First-principles data

h-BN-like layered hexagonal ZnO (layers held flat), on a wurtzite-phase (0001) template at +2% epitaxial strain by r2SCAN+rVV10 → average AIM (Bader) charge of Zn 1.31 e, average AIM (Bader) charge of O -1.31 e